PET-OMat-S+D3(BJ) (machine-learned potential) predicts that a Ga dopant on a Zn site in BaO7P2Zn in P-1 (1 of 4 replaced) has a substitutional energy of 0.3 eV.

PET-OMAD-S (machine-learned potential) gives Cs2S3TeY2 in P3m1 a G_Hill of 23.56 GPa, a Young's modulus (Voigt–Reuss–Hill average) of 59.06 GPa, a C11 of 70.43 GPa, a C12 of 24.86 GPa, a C13 of 22.62 GPa and a C33 of 78.86 GPa.

LDA gives the (11-20) face of Cd3S2Te3Zn2 in R3m (thickness t = 4.3 Å) (remark: doubtful: it includes the strain energy of another functional's geometry) a surface energy per unit area of 0.3 J m-2.

PBEsol gives the (11-20) face of C4HfSi2W in P3m1 (thickness t = 8.0 Å) an ionization energy of 4.1 eV.

PBEsol gives an As dopant on a S site (next to 3 Re) in Re3S4SnTe4 in R3m (1 of 16 replaced) a substitutional energy of 1.0 eV.

PBEsol predicts that Ti substituting for Lu in Lu2Sn2O7 in Fd-3m (1 in 8) has a substitutional energy of 3.3 eV.

rVV10 gives a freestanding sheet of ClSbSe in C2/m (layer count 2) a mh* (harmonic average over directions) of 0.764 m_0.

HSE06 predicts that a Ga dopant on an Al site in chalcopyrite AlLiTe2 (1 of 16 replaced) has a computed largest energy gap near the Fermi level of 2.942 eV and a computed energy separation between the highest filled and lowest empty states of 2.942 eV.

PBEsol gives Al3NiTi in Cmcm (remark: doubtful: the cell and its end members may not have kept one structure) an energy of mixing ΔE_mix (reference states: Ti2Al3 and Ni2Al3, both in space group I4/mmm) of 132.4 meV per atom.

RS-DDH predicts that a Cl dopant on an O site (5-fold site) in CrLiO4Rb in P31c (1 of 24 replaced) (remark: doubtful: the run may have ended in a false, metastable or unconverged electronic or spin state) has a computed largest energy gap near the Fermi level of 3.386 eV and a computed energy separation between the highest filled and lowest empty states of 0.000 eV.

PBEsol gives a neutral missing Ni atom (next to 4 Fe and 8 Pt) in Fe2Ni3Pt4 in C2/m (36-atom host supercell, chemical potentials taken from the elemental phases) a formation enthalpy of 1.3 eV.

r2SCAN predicts that AgAsO4Zn in I-4 (remark: doubtful) has a mh* (harmonic average over directions) of 2.166 m_0.

r2SCAN gives the (1 0 1) face of MoRh3Zn2 in P4/mmm (thickness t = 8.2 Å) a work function of 4.3 eV.

r2SCAN+rVV10 predicts that the (001) surface of V in Im-3m (5.9 Å film) (remark: doubtful) has a net magnetic moment μ of 0.4 μB/atom.

MS-PBEl predicts that the (0 0 1) face of Ba2GeO4 in I4/mmm (thickness t = 12.9 Å) has a computed band gap Eg of 2.2 eV.

LDA predicts that a Cl dopant on a Te site in TeZr in P-6m2 (1 of 18 replaced) (remark: doubtful: it includes the strain energy of another functional's geometry) has a substitutional energy of 0.4 eV.